First-principles data

Calculations on C26H27NO4 in P1 with r2SCAN+rVV10 yield a formation energy of -0.1 eV per atom.
Calculations on GaOF in P2$_1$/c with DFT-r2SCAN yield an electron density of states mass of 0.35 m_e, an effective density of conduction states at 300 K of 5.3e+18 per cm³, a distance to the next conduction band of 3.66 eV, a hole mass of 6.1 m_e, a hole density of states mass of 11 m_e and an effective density of valence states at 300 K of 8.9e+20 per cm³.
With DFT-r2SCAN, we obtain for ZrMg$_6$S$_8$ in Fm$\bar{3}$m an energy above hull of 17 meV/atom, a cohesive energy of 4.32 eV/atom and a density of 2.88 g/cm³.
With r2SCAN+rVV10, we obtain for PuCe$_2$K$_3$Te$_6$ in C2/m a site moments (Ce) of 1.04 μB and a site moments (Pu) of 4.96 μB.
Calculations on AlB2-type HoB$_2$ with DFT-r2SCAN yield a bulk modulus of 175 GPa.
With DFT-r2SCAN, we obtain for Mg14SiBi in Amm2 a states at the Fermi level per eV per atom of its element (Si 3p) of 0.39, a states at the Fermi level per eV per atom of its element (Bi 6s) of 0.016 and a states at the Fermi level per eV per atom of its element (Bi 6p) of 0.24.
Calculations on Fe2P2O7 in P-1 with GW (G0W0 from r2SCAN) yield a calculated least direct gap of 4.25 eV, a calculated band gap with spin-orbit coupling of 4.20 eV, a quasiparticle weight at valence top of 0.69 and a quasiparticle weight at conduction bottom of 0.70.
With DFT-r2SCAN, we obtain for TlH2F3 in C2/c an electrons per atom (filled shells, F 2p) of 5.6 and a band centre from the valence band top (filled shells, F 2p) of -2.98 eV.
Calculations on GaNiCsF$_6$ in Imma with r2SCAN+U yield a magnetic moment of 0.0 μB per atom.
Calculations on AlNbB in Cmcm with DFT-r2SCAN yield a mean Bader basin volume (Nb) of 14.6 Å³, a mean Bader basin volume (Al) of 13.2 Å³ and a mean Bader basin volume (B) of 10.1 Å³.
With r2SCAN+U+rVV10 shifted to the HSE06 gap, we obtain for NiSnF$_6$·6H$_2$O in R$\bar{3}$ a refractive index at long wavelengths of 1.42, an electronic permittivity of 2.01, a refractive index at 589 nm of 1.43, a birefringence at long wavelengths of 0.019, a birefringence at 589 nm of 0.019 and a Abbe number of 76.
Calculations on Ni$_3$Mn in C2/m with DFT-r2SCAN yield a states at the Fermi level per eV per atom of its element (Mn 3d) of 0.24 and a states at the Fermi level per eV per atom of its element (Ni 3d) of 0.80.